DFT results

LaYb₂N₃ (R3̄m) by r²SCAN → volume 15 Å^3/atom